Calculated properties

1. Ti8C4N3 in C2/m: r2SCAN wavelength of the dip in R(λ) 490 nm, reflectance R(λ_dip) 37 %